Computed values

Within HSE06+SOC, CuVO4 [Imma] is found to have a Seebeck coefficient S_a of the undoped material at 900 K of 285 μV K⁻¹, a thermoelectric power of the undoped crystal parallel to the b axis at 900 K of 212 μV K⁻¹ and an intrinsic Seebeck coefficient along the c axis at 900 K of 962 μV K⁻¹. CaPbO3 [Pnma, No. 62] was studied in HSE06+SOC, where its Seebeck coefficient S_a of the undoped material at 900 K equals -477 μV K⁻¹, its thermoelectric power of the undoped crystal parallel to the b axis at 900 K equals -487 μV K⁻¹ and its intrinsic Seebeck coefficient along the c axis at 900 K equals -542 μV K⁻¹.